Computed values

* BaPd2Au in No. 166: r²SCAN+SOC (remark: doubtful: it includes the strain energy of another functional's geometry) heat of formation -0.57 eV atom⁻¹
* Cr3Ni12Zn in No. 123: DFT (PBEsol) elastic tensor component C13 177.4 GPa, elastic tensor component C33 311.2 GPa, elastic tensor component C44 151.3 GPa, maximum local spin moment 2.054 μ_B, Poisson's ratio (Voigt–Reuss–Hill average) 0.288
* BaZnO2 in No. 152: HISS K0 99 GPa
* Au7CuIn2Sb2 in No. 12, neutral Cu self-interstitial (Cu_i), 24-atom host supercell: HSE06 hybrid DFT (remark: doubtful: the cells may differ in a second way, such as a distortion that only some of them made, so their differences needn't come from the stated change) DOS near EF (about ±0.4 eV) 0.310 states/eV per atom
* VMo2C2 in No. 166: DFT (PBEsol) elastic tensor component C33 475.7 GPa, elastic tensor component C44 103.4 GPa, Poisson's ratio (Voigt–Reuss–Hill average) 0.304, longitudinal wave velocity of the polycrystalline aggregate 7.657 km/s, transverse elastic wave velocity in the polycrystal 4.062 km/s, Debye temperature from elastic constants 611.2 K
* Bi5SbS3Te6 in Cm: r²SCAN+D3(BJ)+SOC volume 31.8 A^3/atom
* (110)-oriented HfZr2Zn3 surface in No. 123, slab thickness = 7.0 Å: PET-OMat-S (machine-learned potential) E_surf 1.57 J/m²
* Mo4ReS9Te in Cm, sheet, 2 layers: DFT-LDA DOS near EF (about ±0.2 eV) 0.453 states/eV per atom, maximum local spin moment 0.001 μ_B
* RbP2H3O6 in No. 2: DD-RSH-CAM computed maximum gap around the Fermi energy 9.999 eV, computed gap between the highest occupied and lowest unoccupied levels 9.999 eV
* Ta2CSeTe in No. 156: rev-vdW-DF2 computed band gap 0.00 eV
* InGaP2 in P-4m2, Si substituting for P (next to 4 In), 1 in 12: HSE06 hybrid DFT (remark: doubtful: it includes the strain energy of another functional's geometry) substitution energy 1.99 eV
* SrLaFeSnO6 in No. 7, Zn incorporated on the Fe sublattice (Zn_Fe), 1-in-4 replacement: DFT (PBEsol) (remark: not the ground state) M_tot per cell 14 μ_B, maximum local spin moment 3.675 μ_B